Calculated properties

HSE predicts that Ni₅GaP (nickel gallium phosphide) (P4/mmm) (+1% (100) biaxial strain) has a density of electronic states g(E) within roughly 0.2 eV on either side of the Fermi level of 0.099 states/eV per atom, a strain energy Es of 2.051 meV/atom and a mean in-plane normal stress in the tension-positive convention of 2.869 GPa. GGA-PBEsol gives Ag6Co (R-3) (remark: doubtful: two programs disagree under PBEsol) a density of electronic states g(E) within roughly 0.2 eV on either side of the Fermi level of 0.646 states/eV per atom. PBEsol+SOC predicts that LiNi₅ intermetallic (P6̄2m) has a density of electronic states g(E) within roughly 0.2 eV on either side of the Fermi level of 1.468 states/eV per atom, a max. atomic spin moment ms of 0.566 Bohr magnetons and a maximum absolute local orbital moment of 0.053 Bohr magnetons. AM05 gives Fe₃Sn intermetallic (P6₃/mmc) (120° magnetically ordered state) a density of electronic states g(E) within roughly 0.2 eV on either side of the Fermi level of 1.662 states/eV per atom, a max. atomic spin moment ms of 1.830 Bohr magnetons and an energy difference E − E(ferromagnetic start) of 235.6 meV per Fe atom. In experiments on Fe3Sn (D0_19, P63/mmc), the ordered moment is 2.27 μB (for Fe, 77 K). LDA gives CoSc₂O (cobalt scandium oxide) (R3̄m) a density of electronic states g(E) within roughly 0.2 eV on either side of the Fermi level of 0.690 states/eV per atom and a mean Fermi velocity ⟨vF⟩ of 3.087 10⁵ m/s. r²SCAN gives Cu₅Sn intermetallic (Cmmm) (P = 12 GPa) a density of electronic states g(E) within roughly 0.2 eV on either side of the Fermi level of 0.262 states/eV per atom. vdW-DF2 gives FeCo₃Ge (iron cobalt germanide) (Cmcm) (P = 2 GPa) a density of electronic states g(E) within roughly 0.2 eV on either side of the Fermi level of 0.772 states/eV per atom, a DOS spin polarization near EF of -38.28 % and a max. atomic spin moment ms of 2.622 Bohr magnetons. r²SCAN gives TaAu₃ intermetallic (P6̄m2) a density of electronic states g(E) within roughly 0.2 eV on either side of the Fermi level of 0.430 states/eV per atom, a mean Fermi velocity ⟨vF⟩ of 6.323 10⁵ m/s, a shear modulus (VRH average) of 32.49 GPa, a Young's modulus E in the Hill approximation of 91.28 GPa, an elastic tensor component C11 of 196.6 GPa and an elastic tensor component C12 of 144.9 GPa. GGA-PBEsol gives Zr₃C₂N (Immm) (at the lattice parameters of Ti₃C₂N) a density of electronic states g(E) within roughly 0.2 eV on either side of the Fermi level of 0.195 states/eV per atom. r2SCAN+D3(BJ) predicts that PdAu₂F₅ (palladium gold fluoride) (C2/m) (uniaxially strained by -1% along [100]) (remark: doubtful) has a density of electronic states g(E) within roughly 0.2 eV on either side of the Fermi level of 0.226 states/eV per atom. optB86b-vdW gives PbTi₂ZrO₆ (lead titanium zirconium oxide) (Fm3̄m) (P = 8 GPa) (remark: doubtful) a density of electronic states g(E) within roughly 0.2 eV on either side of the Fermi level of 0.409 states/eV per atom and a max. atomic spin moment ms of 0.855 Bohr magnetons. GGA-PBEsol predicts that Mn₂Ni₃Au₃ intermetallic (Pmmm) has a density of electronic states g(E) within roughly 0.2 eV on either side of the Fermi level of 0.301 states/eV per atom, a shear modulus (VRH average) of 71.10 GPa, a Young's modulus E in the Hill approximation of 189.0 GPa, a max. atomic spin moment ms of 3.719 Bohr magnetons, a Poisson's ratio (Voigt–Reuss–Hill average) of 0.329 and an isotropic aggregate VP of 4.554 km/s. OFR2 gives Co₄Hf₂Si₃Ge (Amm2) a density of electronic states g(E) within roughly 0.2 eV on either side of the Fermi level of 0.513 states/eV per atom. LAK gives cubic perovskite SrNbO₃ a density of electronic states g(E) within roughly 0.2 eV on either side of the Fermi level of 0.247 states/eV per atom. GGA-PBEsol gives Co₅AlSi₄ (cobalt aluminum silicide) (P4/mmm) a density of electronic states g(E) within roughly 0.2 eV on either side of the Fermi level of 0.761 states/eV per atom and a max. atomic spin moment ms of 0.526 Bohr magnetons. HSE gives Nb2C (P-3m1) (-1% biaxial strain in the (11-20) plane) a density of electronic states g(E) within roughly 0.2 eV on either side of the Fermi level of 0.237 states/eV per atom, a mean Fermi velocity ⟨vF⟩ of 3.980 10⁵ m/s, a strain energy Es of 4.058 meV/atom and a mean in-plane normal stress in the tension-positive convention of -4.990 GPa. MN15-L gives VNbMoRu₃ intermetallic (P4mm) a density of electronic states g(E) within roughly 0.2 eV on either side of the Fermi level of 0.911 states/eV per atom. LDA predicts that copper dialuminide (CuAl₂) (I4/mmm) has a density of electronic states g(E) within roughly 0.2 eV on either side of the Fermi level of 0.331 states/eV per atom and a mean Fermi velocity ⟨vF⟩ of 11.76 10⁵ m/s. vdW-DF-cx gives TaPtSi (tantalum platinum silicide) (Cmcm) a density of electronic states g(E) within roughly 0.2 eV on either side of the Fermi level of 0.610 states/eV per atom and a relative energy vs. the Pnma polymorph of 175.1 meV/atom. LDA gives NiIr₅ intermetallic (Cmmm) (+2% (001) biaxial strain, out-of-plane dimension fixed) a density of electronic states g(E) within roughly 0.2 eV on either side of the Fermi level of 1.348 states/eV per atom. HISS predicts that CoPd₂PtS₆ (cobalt palladium platinum sulfide) (R3̄) (at the lattice parameters of CoPd₂PtSe₆) has a density of electronic states g(E) within roughly 0.2 eV on either side of the Fermi level of 0.344 states/eV per atom. r²SCAN predicts that Cs₂LiVI₆ (cesium lithium vanadium iodide) (P3̄m1) (uniaxially strained by +3% along [0001]) has a density of electronic states g(E) within roughly 0.2 eV on either side of the Fermi level of 0.543 states/eV per atom, a DOS spin polarization near EF of 99.96 %, a max. atomic spin moment ms of 2.053 Bohr magnetons, a strain energy Es of 2.515 meV/atom and a uniaxial stress (tension positive) of 0.639 GPa. r²SCAN predicts that Ca₂Ni₃CuGaSi (P3m1) has a density of electronic states g(E) within roughly 0.2 eV on either side of the Fermi level of 0.488 states/eV per atom, a shear modulus (VRH average) of 39.04 GPa, a Young's modulus E in the Hill approximation of 100.4 GPa, an elastic tensor component C11 of 197.6 GPa, an elastic tensor component C12 of 71.60 GPa and an elastic tensor component C13 of 24.46 GPa. rSCAN predicts that PtCu₃ intermetallic (P4/nmm) has a density of electronic states g(E) within roughly 0.2 eV on either side of the Fermi level of 0.440 states/eV per atom. HSE gives Dy₃Li₃Si₂Ge (P6̄2m) a density of electronic states g(E) within roughly 0.2 eV on either side of the Fermi level of 0.061 states/eV per atom, a DOS spin polarization near EF of 22.18 % and a max. atomic spin moment ms of 5.043 Bohr magnetons. r²SCAN gives Ni₂AuSn₄ intermetallic (R3̄m) (P = 2.5 GPa) a density of electronic states g(E) within roughly 0.2 eV on either side of the Fermi level of 0.332 states/eV per atom. MGGAC gives Ti₅Pb₃ intermetallic (Cmmm) a density of electronic states g(E) within roughly 0.2 eV on either side of the Fermi level of 1.038 states/eV per atom. GGA-PBEsol predicts that CaSc₂CSn (P4/mmm) has a density of electronic states g(E) within roughly 0.2 eV on either side of the Fermi level of 0.138 states/eV per atom. r²SCAN predicts that Nb₄B₂SnSe (P6̄m2) has a density of electronic states g(E) within roughly 0.2 eV on either side of the Fermi level of 0.357 states/eV per atom. GGA-PBEsol predicts that CoPdNi₆ intermetallic (P6̄m2) has a density of electronic states g(E) within roughly 0.2 eV on either side of the Fermi level of 1.678 states/eV per atom, a DOS spin polarization near EF of -80.03 % and a max. atomic spin moment ms of 1.893 Bohr magnetons. TPSS gives CaScSn₆ intermetallic (P4/mmm) a density of electronic states g(E) within roughly 0.2 eV on either side of the Fermi level of 0.449 states/eV per atom. LDA predicts that AIS (AgInS₂) (P3m1) (at the lattice parameters of AgInSe₂) (remark: doubtful: the average over energy may be far from the value at the Fermi level itself, and can even change the other way) has a density of electronic states g(E) within roughly 0.2 eV on either side of the Fermi level of 0.207 states/eV per atom.